Calculated properties

When a neutral P vacancy (3-fold site) in CaP4 (space group P21/c) (30-atom cell) is calculated with HSE06, the theoretical largest energy gap near the Fermi level is 0.932 eV, the theoretical highest occupied to lowest unoccupied eigenvalue gap is 0.932 eV, the net μ_spin per cell is 1 Bohr magnetons and the maximum site-projected spin moment is 0.264 Bohr magnetons.